Calculated properties

Calculations on Sr6TiMnSn2O14 in #38 with DFT (PBEsol) yield a ΔHf of -2.60 eV per atom.

With hybrid DFT (HSE06), we obtain for VHf3NbC5 in Imm2 (remark: doubtful: it includes the strain energy of another functional's geometry) a ΔHf of -0.80 eV per atom.

Calculations on TaTi2Nb12 intermetallic in #87 with hybrid DFT (HSE06) yield a ΔHf of 0.02 eV per atom.

Calculations on Sr4Hf3TiO11 in Pm with SevenNet-0 (machine-learned potential) yield a ΔHf of -3.18 eV per atom.

Calculations on HfTiGe4 in Amm2 with DFT (PBEsol) yield a ΔHf of -0.53 eV per atom.

Calculations on Ag2In2S3Te in #5 with DFT (r2SCAN) yield a ΔHf of -0.52 eV per atom.

Calculations on V5Mo2 intermetallic in #12 with r²SCAN+SOC (remark: doubtful: it includes the strain energy of another functional's geometry) yield a ΔHf of -0.09 eV per atom.

Calculations on BeHg2ZnSeTe3 in #6 with DFT (PBEsol) yield a ΔHf of -0.27 eV per atom.

With SCAN+rVV10, we obtain for a sheet of MgSnO2 in Pmm2 (1 layer) a ΔHf of -1.93 eV per atom.

With PET-OMAD-S (machine-learned potential), we obtain for Cu4Ag2Al9 in C2 a ΔHf of -0.08 eV per atom.

With rVV10, we obtain for Sc3Hf3MnSe2 (scandium hafnium manganese selenide) in #189 a ΔHf of -0.63 eV per atom.

Calculations on V6NiPt3 intermetallic in #38 with DFT (PBEsol) yield a ΔHf of -0.38 eV per atom.

Calculations on Zr2CoGe (zirconium cobalt germanide) in #11 with TM (remark: doubtful: it includes the strain energy of another functional's geometry) yield a ΔHf of -0.66 eV per atom.

With DFT (r2SCAN), we obtain for RhNiP (rhodium nickel phosphide) in #129 a ΔHf of -0.71 eV per atom.

Calculations on Mg2Pd5Ag5 intermetallic in #12 with DFT (PBEsol) yield a ΔHf of -0.27 eV per atom.

Calculations on Ba6Se4S in #12 with DFT (r2SCAN) yield a ΔHf of -2.14 eV per atom.

With SCAN+rVV10, we obtain for Ti3Nb2Al2C3 (titanium niobium aluminum carbide) in #160 (remark: doubtful: it includes the strain energy of another functional's geometry) a ΔHf of -0.81 eV per atom.

Calculations on Sc2ZrCoCu2Al3 in #38 with DFT-LDA (remark: doubtful: it includes the strain energy of another functional's geometry) yield a ΔHf of -0.50 eV per atom.

With r²SCAN+D3(BJ), we obtain for an isolated sheet of Ni3GeTe2 in #194 (1L nanosheet) a ΔHf of -0.18 eV per atom.

Calculations on Ta2Nb2Cr3 intermetallic in #156 with PET-OMat-S (machine-learned potential) yield a ΔHf of -0.01 eV per atom.

With r²SCAN+SOC, we obtain for Ta5Mo4Pt intermetallic in #123 (remark: doubtful: it includes the strain energy of another functional's geometry) a ΔHf of -0.29 eV per atom.

Calculations on Zr5TaIr2 intermetallic in #115 with BEEF-vdW yield a ΔHf of -0.42 eV per atom.

Calculations on Hf3Zr2Se10 (hafnium zirconium selenide) in #12 with vdW-DF3-opt1 (remark: doubtful: it includes the strain energy of another functional's geometry) yield a ΔHf of -1.36 eV per atom.

Calculations on Hf2Co2Zn intermetallic in #71 with mBEEF (remark: doubtful: it includes the strain energy of another functional's geometry) yield a ΔHf of -0.35 eV per atom.

Calculations on Ti4FeRu3Al8 intermetallic in #215 with vdW-DF2 yield a ΔHf of -0.50 eV per atom.

Calculations on SiAsS in #2 with DFT-LDA (remark: doubtful: it includes the strain energy of another functional's geometry) yield a ΔHf of -0.32 eV per atom.

Measurements on V2B3 (Cmcm) find a formation enthalpy of -82.5 kcal/mol (298 K). Calculations on V2B3 (vanadium boride) in #63 with PET-MAD-S 1.6 (machine-learned potential) yield a ΔHf of -0.87 eV per atom.

Calculations on SrCuNiP2 in I-4m2 with DFT (PBEsol) yield a ΔHf of -0.74 eV per atom.

Calculations on an isolated sheet of In3Ga3STe5 in #8 (1L nanosheet) with r²SCAN+D4 (remark: doubtful: it includes the strain energy of another functional's geometry) yield a ΔHf of -0.41 eV per atom.

Calculations on InSn5GaBi intermetallic in #123 with MACE-MPA-0 (machine-learned potential) (remark: doubtful: it relaxed to a cell whose proportions differ from the given one's by over 8%) yield a ΔHf of 0.05 eV per atom.

Calculations on Rb2CdSnCl6 (rubidium cadmium tin chloride) in #148 with SevenNet-l3i5 (machine-learned potential) yield a ΔHf of -1.48 eV per atom.

Calculations on In5Sb3S3 in #25 with hybrid DFT (HSE06) yield a ΔHf of -0.36 eV per atom.